First-principles data

At the PBEsol level, a neutral W monovacancy in tungsten trisulphide [Imma, no. 74] (32-site supercell, μ_S at the S-rich limit) shows an E_f of 1.34 eV.
At the PET-OMat-S (machine-learned potential) level, a neutral S-on-W antisite defect (site 1 of 3) in tungsten molybdenum sulfide W3MoS8 [Pmm2, no. 25] (24-atom host supercell, chemical potentials taken from the elemental phases) (remark: doubtful: it includes the strain energy of another functional's geometry) shows an E_f of 5.86 eV.
At the LDA level, a neutral Cu monovacancy in CuAl5 intermetallic [P-3m1, no. 164] (48-site supercell, μ_Al at the Al-rich limit) (remark: doubtful: it includes the strain energy of another functional's geometry) shows an E_f of 0.58 eV.
According to LAK, a neutral O monovacancy (site 6 of 6) in hafnium zirconium oxide HfZr3O8 [Pmm2, no. 25] (24-atom host supercell, chemical potentials taken from the elemental phases) (remark: doubtful: it includes the strain energy of another functional's geometry) has an E_f of 6.24 eV.
At the MACE-MPA-0 (machine-learned potential) level, a neutral O interstitial in vulcanite (copper(II) telluride) [Pmmn, no. 59] (32-site supercell, μ_Cu at the Cu-rich limit) (remark: doubtful: it includes the strain energy of another functional's geometry) shows an E_f of -0.05 eV.
According to MACE-MPA-0 (machine-learned potential), a neutral Sb-on-As antisite defect in In6P3As2Sb [P-4m2, no. 115] (24-atom host supercell, chemical potentials taken from the elemental phases) has an E_f of 0.47 eV.
At the PBEsol level, a neutral H interstitial in SiC [P63/mmc] (48-atom cell, C-rich) shows an E_f of 1.40 eV.
According to PBE, a neutral O monovacancy (site 2 of 2) in barium strontium titanium oxide BaSr2Ti3O9 [P-3m1, no. 164] (30-atom host supercell, chemical potentials taken from the elemental phases) (remark: doubtful: it includes the strain energy of another functional's geometry) has an E_f of 5.20 eV.
According to r²SCAN, a neutral Si monovacancy in cubic trivanadium silicide (32-site supercell, μ_Si at the Si-rich limit) has an E_f of 5.24 eV.
According to PBEsol, a neutral Ba vacancy in Ba2N [R-3m] (36-atom cell, Ba-rich) has an E_f of 0.95 eV.
At the PBE level, a neutral Pt monovacancy in PtZn2 intermetallic [Fm-3m, no. 225] (24-site supercell, μ_Zn at the Zn-rich limit) (remark: doubtful) shows an E_f of 0.73 eV.
According to PET-OMat-S (machine-learned potential), a neutral Co-on-W antisite defect in chi-WCo3 (24-site supercell, μ_Co at the Co-rich limit) has an E_f of 0.76 eV.
At the PBEsol level, a neutral Sb monovacancy (site 1 of 5) in In3Al3AsSb5 [Pmm2, no. 25] (24-atom host supercell, chemical potentials taken from the elemental phases) shows an E_f of 2.49 eV.
According to PBEsol, a neutral H interstitial in rutile-type iridium dioxide (24-site supercell, μ_Ir at the Ir-rich limit) has an E_f of 0.11 eV.
According to PBE, a neutral N monovacancy (site 3 of 8) in GeSi5N8 [Pm, no. 6] (28-atom host supercell, chemical potentials taken from the elemental phases) (remark: doubtful) has an E_f of 4.24 eV.
According to PBEsol, a neutral S monovacancy in thallium yttrium sulfide TlYS2 [R-3m, no. 166] (28-atom host supercell, chemical potentials taken from the elemental phases) has an E_f of 3.77 eV.
According to PBEsol, a neutral O monovacancy (next to 2 Hf) in hafnium zirconium oxide Hf3ZrO8 [P-42m, no. 111] (24-atom host supercell, chemical potentials taken from the elemental phases) (remark: doubtful: it includes the strain energy of another functional's geometry) has an E_f of 6.49 eV.
At the PBEsol level, a neutral Zn vacancy in ZnSnO3 [R32] (40-atom cell, from the pure elements) shows an E_f of 5.82 eV.
At the r2SCAN+rVV10 level, a neutral Si vacancy (site 2 of 2) in SnSi3Ge4 [Pmm2] (32-atom cell, from the pure elements) (remark: doubtful: it includes the strain energy of another functional's geometry) shows an E_f of 2.79 eV.
At the r²SCAN level, a neutral H interstitial in TaNb3 intermetallic [Fm-3m, no. 225] (32-site supercell, μ_Ta at the Ta-rich limit) (remark: doubtful: it includes the strain energy of another functional's geometry) shows an E_f of -0.45 eV.
According to r²SCAN, a neutral N monovacancy (site 1 of 3) in tantalum niobium nitride Ta2Nb3N5 [P-6m2, no. 187] (40-atom host supercell, chemical potentials taken from the elemental phases) has an E_f of 5.06 eV.
At the revTPSS level, a neutral Sn monovacancy (next to 3 Ge and 1 Sn) in Sn3GeSi2 [P3m1, no. 156] (24-atom host supercell, chemical potentials taken from the elemental phases) (remark: doubtful: it includes the strain energy of another functional's geometry) shows an E_f of 2.32 eV.
According to LDA, a neutral Sb-on-Te antisite defect (site 4 of 5) in AlSb2BiTe5 [P3m1, no. 156] (36-atom host supercell, chemical potentials taken from the elemental phases) (remark: doubtful: it includes the strain energy of another functional's geometry) has an E_f of 0.27 eV.
At the PET-OMat-S (machine-learned potential) level, a neutral native Si interstitial in trigonal barium disilicide [P-3m1, no. 164] (54-site supercell, μ_Si at the Si-rich limit) shows an E_f of 2.43 eV.